Relaxed structures from a DFT study of interstitial H near the interface of Al2O3 on cation-terminated In0.5Ga0.5As(001)

They can include metastable forms and reference structures, such as a clean host or a free molecule. Learned potentials proposed many of the starting structures, and made any amorphous part.

A periodic cell (Al116As96Ga56H5In56O196, charge -1), relaxed in HSE06:
525
Lattice="11.849 11.7451 0 -11.849 11.7451 0 0.4268 0.5867 31.418" pbc="T T T"
In -5.339 5.628 0.036
In -5.344 17.395 0.014
Ga -2.76 3.139 0.101
O -3.992 10.583 0.131
O 7.86 10.579 0.123
In 0.504 11.84 0.084
In -11.368 11.862 0.065
Ga -2.775 14.876 0.063
Ga 2.666 3.324 0.24
Ga 2.673 15.045 0.236
In -0.415 6.598 0.277
In -0.441 18.362 0.268
In -5.714 11.798 0.467
In 6.139 11.797 0.461
Ga -8.941 9.171 0.841
Ga 2.931 9.158 0.843
Ga -2.889 9.262 0.833
Ga 8.963 9.269 0.839
As 4.401 4.747 1.521
As 4.397 16.476 1.522
As -1.59 16.449 1.642
As -1.583 4.712 1.667
As -4.195 13.547 1.654
As 7.654 13.541 1.662
As -4.312 7.449 1.757
As 1.56 7.463 1.825
As -10.155 13.412 1.823
As 1.702 13.403 1.831
As -4.311 19.197 1.753
As 1.547 19.209 1.816
As -1.298 10.761 1.869
As 10.552 10.768 1.873
As -7.419 10.618 2.012
As 4.44 10.618 2.013
In 0.058 3.211 3.12
In -5.909 15.009 3.075
In 0.054 14.957 3.103
In 5.939 15.003 3.081
Ga 3.118 6.081 3.201
Ga -2.815 12.099 3.222
Ga 9.033 12.097 3.231
Ga -2.946 17.808 3.248
Ga 3.113 17.822 3.188
Ga -2.947 6.07 3.261
In -5.841 8.953 3.282
In 6.014 8.953 3.286
In 0.092 9.108 3.306
In 0.09 20.854 3.306
Ga -8.833 12.087 3.401
Ga 3.022 12.081 3.407
As 1.702 4.621 4.633
As -4.199 10.521 4.62
As 7.649 10.524 4.629
As 1.701 16.36 4.619
As -1.522 1.83 4.715
As -4.313 4.613 4.696
As -7.497 7.581 4.73
As -1.528 7.57 4.68
As 4.357 7.587 4.74
As -7.369 13.541 4.715
As 4.482 13.537 4.719
As -1.517 13.573 4.704
As -4.309 16.359 4.693
As -1.533 19.313 4.673
As -10.155 10.53 4.79
As 1.696 10.528 4.792
In 0.115 6.114 6.117
Ga -2.876 9.063 6.145
Ga 8.975 9.063 6.145
In -5.796 11.977 6.122
In 6.054 11.981 6.132
In 0.119 17.858 6.1
In 0.054 0.297 6.162
Ga -2.91 3.214 6.199
Ga 3.055 3.208 6.169
In -5.857 6.121 6.171
In 6 6.123 6.17
Ga -8.808 9.063 6.235
Ga 3.043 9.07 6.243
In 0.058 12.045 6.159
Ga -2.903 14.955 6.189
Ga 3.053 14.952 6.166
As 1.685 1.735 7.627
As -1.502 4.68 7.618
As 4.414 4.661 7.644
As -4.252 7.607 7.618
As 1.665 7.58 7.649
As 7.599 7.612 7.621
As -7.401 10.54 7.627
As -1.517 10.537 7.612
As 10.326 10.539 7.619
As 4.443 10.555 7.64
As -4.237 13.445 7.636
As 1.687 13.481 7.628
As 7.602 13.453 7.65
As -1.485 16.417 7.602
As 4.403 16.407 7.644
As 1.664 19.314 7.641
In 0.073 3.192 9.099
Ga -2.867 6.146 9.088
Ga 3.053 6.124 9.102
In -5.845 9.056 9.118
In 0.054 9.06 9.098
In 6.01 9.075 9.117
Ga -8.791 11.999 9.082
Ga -2.869 11.983 9.112
Ga 3.055 12.014 9.106
Ga 8.973 11.991 9.119
In -5.835 14.921 9.098
In 0.087 14.942 9.105
In 6.002 14.935 9.11
Ga -2.846 17.885 9.061
Ga 3.043 17.861 9.115
In 0.058 20.8 9.085
As -4.239 4.682 10.547
As -10.179 10.524 10.521
As 1.66 10.536 10.542
As -4.197 16.405 10.515
As 1.67 4.676 10.553
As -1.509 7.58 10.588
As 4.428 7.571 10.57
As -4.233 10.51 10.572
As 7.605 10.529 10.593
As -7.418 13.443 10.562
As -1.488 13.449 10.57
As 4.408 13.482 10.588
As 10.343 13.462 10.581
As 1.671 16.413 10.583
As -1.502 19.313 10.573
As 4.421 19.302 10.571
Ga -2.869 3.23 12.024
Ga 3.046 3.193 11.97
In 6.101 6.134 12.011
Ga 3.002 9.03 11.981
Ga 8.963 9.018 12.029
In -5.796 11.997 12.05
In 11.948 11.974 12.034
Ga -2.846 14.951 12.013
Ga 3.008 20.773 11.979
In 0.107 6.126 12.075
Ga -2.91 9.017 12.06
In 0.096 11.986 12.075
In 6.044 12.051 12.057
Ga 3.042 14.962 12.059
In 0.105 17.878 12.091
In 6.04 17.869 12.086
As 4.501 4.613 13.397
As -7.421 10.443 13.38
As 4.386 10.499 13.374
As 1.671 1.776 13.457
As -1.507 4.671 13.535
As -1.528 10.481 13.484
As 10.331 10.468 13.464
As -4.204 13.523 13.485
As 1.659 13.516 13.521
As 7.609 13.577 13.522
As -1.472 16.363 13.539
As 4.404 16.424 13.531
As 1.678 19.371 13.547
As -4.234 7.574 13.586
As 1.656 7.638 13.554
As -4.201 19.31 13.575
Ga -8.773 11.952 14.736
Ga 3.17 6.113 14.798
Ga 3.054 11.957 14.833
Ga 8.973 11.988 14.847
In 5.967 9.112 14.893
Ga -2.86 11.999 14.914
In -0.02 3.112 15.007
In -5.96 8.989 15.011
In -5.85 14.917 14.994
Ga 3.143 17.983 15.034
In -0.012 20.745 15.037
Ga -2.819 6.122 15.104
In -0.112 8.961 15.083
In 0.086 14.94 15.115
In 5.938 14.964 15.07
Ga -2.807 17.795 15.054
As 1.989 4.427 16.18
As -10.196 10.648 16.233
As 1.577 10.607 16.275
As -4.428 10.72 16.28
As 7.445 10.742 16.287
As -7.249 13.106 16.293
As 4.461 7.531 16.38
As 4.517 13.189 16.368
As 10.408 13.205 16.459
As -1.458 13.295 16.512
As 7.714 16.241 16.545
As -4.188 16.276 16.521
As 1.786 16.434 16.46
As 4.644 19.123 16.623
As -1.427 19.173 16.644
As -1.445 7.42 16.724
Ga 8.804 9.108 17.443
Ga 2.982 20.691 17.377
Ga -3.123 9.085 17.474
Ga 2.902 9.03 17.554
Ga -8.667 14.479 17.605
Ga 3.078 14.648 17.644
In -5.394 18.224 17.744
Ga 8.93 14.486 17.917
In -11.361 12.213 17.998
Ga -2.957 14.544 18.001
In 0.451 12.181 18.056
O 1.54 19.732 18.149
In 1.569 5.804 18.21
O 1.504 7.862 18.236
In -5.698 12.067 18.278
In 6.135 12.134 18.303
In 0.545 17.911 18.271
O -4.489 8.126 18.39
O 7.434 8.172 18.381
O 1.648 2.154 18.575
In -4.061 6.082 18.594
O 1.632 13.841 18.605
O -3.995 13.239 18.938
O 7.875 13.231 18.926
O -7.507 15.101 18.936
O 4.347 15.104 18.947
H -2.094 3.542 18.966
O 3.29 9.948 19.016
H -2.212 15.448 19.028
O -8.994 10.011 19.062
O -3.166 10.171 19.139
O 8.878 10.157 19.055
O 3.336 6.01 19.517
O 3.407 17.788 19.535
O -7.487 12.469 19.585
O 4.431 12.485 19.636
Al 1.421 20.731 19.569
H -2.704 5.997 19.663
Al -4.661 9.269 19.735
Al 7.37 9.32 19.749
O -6.118 10.27 19.668
Al 4.647 16.632 19.736
O -5.804 17.635 19.747
O 0.805 4.674 19.8
Al 4.619 4.842 19.786
Al 0.882 8.376 19.764
O 5.974 10.388 19.753
O 0.744 16.366 19.761
O -0.607 9.243 19.854
O 11.692 11.821 19.926
O 6.15 17.556 19.898
O -0.254 21.127 19.867
O -0.199 11.68 19.964
Al 1.199 2.968 20.079
Al -1.744 10.663 20.13
Al 10.267 10.659 20.108
Al -7.802 10.806 20.12
Al 1.188 14.703 20.075
Al 4.22 10.806 20.159
O -0.03 18.716 20.458
Al -7.428 13.999 20.577
Al 4.423 14.041 20.571
O 0.036 7.1 20.719
Al 8.057 13.269 20.741
O -0.331 2.555 20.837
Al -3.81 13.236 20.752
O -0.343 14.223 20.82
O 2.274 8.368 20.884
O -5.543 13.983 20.903
O 6.327 14.012 20.909
Al 3.143 6.884 21.024
Al 3.127 18.563 21.013
O 2.306 20.076 20.956
O 2.648 2.949 21.088
O -2.252 12.275 21.106
O 9.624 12.263 21.109
O 2.627 14.684 21.098
O -4.68 8.238 21.23
O 7.278 8.207 21.171
Al 0.49 17.271 21.23
Al 0.494 5.551 21.288
Al 6.262 6.738 21.323
Al -0.78 20.102 21.325
Al -5.653 6.723 21.428
O -7.064 15.803 21.367
O 4.773 15.811 21.366
O -2.216 21.287 21.368
Al -0.969 8.444 21.491
O -2.348 9.691 21.543
O -3.245 14.859 21.501
O 8.613 14.887 21.498
Al -0.387 12.56 21.6
Al 11.459 12.619 21.611
O -8.64 10.65 21.787
O 3.287 10.653 21.802
Al -1.521 3.324 21.943
O 4.614 6.962 21.941
O -4.478 11.951 21.924
O 7.408 12.003 21.945
Al -1.507 15.024 21.935
Al -5.068 15.443 21.913
Al 6.728 15.489 21.919
O 2.187 5.696 21.988
O 2.141 17.417 21.998
O 4.557 18.698 22.033
O -0.883 4.967 22.234
O -7.507 12.961 22.172
O 4.359 13.009 22.186
O -0.857 16.658 22.211
O -4.868 17.203 22.326
Al 3.114 4.105 22.429
Al 2.181 9.319 22.403
O -10.569 12.71 22.379
O 1.281 12.663 22.382
Al 3.111 15.846 22.422
O 6.945 17.218 22.435
O -2.031 7.459 22.535
O 0.344 9.151 22.504
O -1.895 19.156 22.47
Al -3.293 20.313 22.478
O 0.377 20.806 22.536
Al 2.191 21.013 22.464
Al -3.451 8.621 22.565
Al -5.83 12.852 22.616
Al 6.038 12.897 22.607
Al -2.835 11.467 22.788
Al 9.025 11.538 22.8
Al -8.951 12.133 22.811
Al 2.933 12.15 22.79
O -0.958 11.481 23.04
O 10.911 11.467 23.01
O -0.806 2.371 23.261
O -0.799 14.109 23.272
O -5.286 14.457 23.358
O 6.577 14.489 23.37
Al -1.578 6.073 23.504
Al -1.518 17.779 23.469
O 1.629 3.789 23.587
O 2.893 8.116 23.557
O 8.603 9.985 23.638
O 1.647 15.497 23.612
O 2.902 19.868 23.646
O 4.191 4.783 23.688
O -3.338 10.009 23.748
O 4.183 16.518 23.704
Al 1.064 2.097 23.779
Al 3.823 6.583 23.795
O 7.646 7.711 23.816
Al 0.011 10.293 23.838
Al 1.063 13.815 23.775
Al 3.822 18.323 23.819
Al -0.009 21.99 23.805
O -4.282 7.728 23.903
O -2.967 12.91 23.936
O 8.893 12.935 23.967
Al -4.512 17.752 24.014
Al -4.574 6.021 24.108
O 1.832 10.346 24.053
O 1.824 22.107 24.062
O -2.853 16.939 24.231
O -2.886 5.225 24.286
O -9.023 13.067 24.35
O -0.087 6.401 24.427
O -5.647 12.228 24.384
O 6.217 12.247 24.381
O 2.828 13.036 24.352
O -0.062 18.105 24.439
Al -4.462 13.524 24.581
Al 7.384 13.551 24.597
Al 1.197 5.146 24.709
O 5.298 6.846 24.709
Al 1.218 16.851 24.726
O 5.282 18.566 24.778
Al -1.509 13.438 24.895
Al 10.347 13.467 24.915
Al 2.429 8.974 25.04
Al 8.217 8.97 25.073
Al 2.419 20.754 25.095
O 0.275 1.497 25.235
O 2.644 5.983 25.22
Al -3.677 8.97 25.155
O -0.8 9.593 25.235
O 0.27 13.198 25.226
Al -6.771 16.434 25.227
O -5.015 16.568 25.223
O -0.791 21.324 25.23
Al 5.048 16.424 25.255
O 6.812 16.552 25.297
O 2.655 17.692 25.264
O 6.394 9.58 25.378
O -5.492 9.576 25.455
O -2.342 19.337 25.543
O -2.357 7.604 25.577
Al -3.293 4.169 25.74
Al -0.43 7.809 25.705
Al -3.282 15.905 25.708
Al -0.419 19.526 25.69
O -1.585 3.396 25.797
O -1.586 15.117 25.8
Al -6.443 8.18 25.931
Al 5.431 8.191 25.862
Al -5.746 11.267 25.873
Al 6.119 11.261 25.85
Al -8.131 13.249 25.877
Al 3.72 13.226 25.874
O -3.988 14.285 26.037
O -7.203 14.815 25.959
O 4.635 14.797 25.973
O 7.871 14.284 26.068
O 1.275 8.338 26.18
O 3.753 8.771 26.164
O 1.266 20.074 26.208
O 3.738 20.538 26.221
O 1.058 4.346 26.291
O -2.08 12.27 26.29
O 9.791 12.275 26.292
O 1.058 16.061 26.315
O 4.616 11.837 26.54
O -7.244 11.863 26.552
O -3.231 9.728 26.73
O 8.628 9.73 26.669
Al -1.543 10.534 26.701
Al 10.323 10.53 26.686
Al 0.766 1.08 26.838
Al 0.769 12.811 26.831
O 4.545 5.4 26.876
O 4.544 17.118 26.926
Al 2.641 5.141 26.993
Al 2.637 16.865 27.027
O -0.689 18.329 27.046
Al -2.451 18.422 27.04
Al -0.394 3.696 27.09
O -0.683 6.599 27.051
Al -2.447 6.678 27.072
O -5.249 7.485 27.1
O 6.591 7.508 27.064
O 0.265 11.199 27.064
O 2.422 13.242 27.118
O -9.43 13.27 27.118
Al -0.403 15.421 27.097
O 0.283 22.949 27.055
O -4.877 12.086 27.229
O 6.983 12.075 27.213
O -3.124 16.824 27.243
O -3.103 5.072 27.279
Al -3.367 13.071 27.379
Al 8.492 13.05 27.376
Al 2.633 8.128 27.556
Al 2.617 19.861 27.59
Al 4.868 15.425 27.739
Al -6.987 15.454 27.721
O -0.268 2.101 27.871
O -0.268 13.822 27.876
O 1.951 6.49 27.955
Al 7.658 8.871 28.006
O 1.939 18.218 27.986
Al 5.61 6.374 28.104
Al -4.186 8.854 28.063
Al 5.62 18.086 28.134
O 3.115 3.853 28.189
O -0.99 9.461 28.204
O 3.116 15.566 28.215
O -0.999 21.23 28.205
Al 5.442 12.133 28.349
Al 0.298 6.236 28.438
O 4.192 7.604 28.375
O 6.088 9.738 28.431
Al -6.411 12.178 28.363
Al 0.277 17.965 28.441
O -2.966 19.241 28.445
O 4.191 19.329 28.389
O -2.958 7.482 28.49
O -5.742 9.705 28.487
O -6.925 13.895 28.477
O 4.93 13.858 28.474
O 8.808 14.439 28.537
O -3.129 14.458 28.519
O -5.592 16.412 28.459
O 6.281 16.371 28.481
Al 0.405 10.414 28.6
Al 0.392 22.189 28.609
O -0.061 4.525 28.68
O 2.001 9.546 28.659
Al -3.857 16.012 28.709
Al 8.022 15.983 28.734
O -0.078 16.253 28.689
O 1.986 21.302 28.676
O 9.256 12.089 28.841
Al -8.753 13.741 28.751
Al 3.1 13.71 28.753
O -2.586 12.106 28.852
O -8.11 11.939 29.142
O 3.739 11.915 29.137
Al -1.195 13.109 29.247
Al 10.595 13.175 29.227
Al -6.64 8.566 29.436
Al 5.22 8.591 29.407
Al -1.839 20.244 29.44
Al -1.82 8.494 29.462
O -3.354 9.54 29.519
O 8.464 9.533 29.488
O 6.188 7.134 29.738
O -0.361 7.211 29.679
Al -8.796 10.504 29.747
Al 3.055 10.486 29.748
O -0.043 11.748 29.728
O -0.393 18.95 29.671
O -0.068 23.542 29.714
O -5.675 7.104 29.768
Al -3.766 11.189 29.782
Al 8.083 11.181 29.778
O -5.319 12.064 29.84
O 6.531 12.052 29.835
O 1.736 2.159 29.911
O 1.731 13.87 29.912
Al 0.65 3.557 30.02
Al 0.652 15.278 30.017
O -3.545 16.519 30.433
O -3.535 4.755 30.455
O -0.953 14.42 30.549
O -0.95 2.704 30.56
O -7.665 9.391 30.573
O 4.204 9.389 30.569
H -7.716 15.019 30.678
H 4.145 14.98 30.687
O 1.495 4.664 31.076
O 1.502 16.377 31.073
O -1.391 8.786 31.193
O -9.691 10.798 31.229
O 2.167 10.772 31.235
O -1.406 20.548 31.171
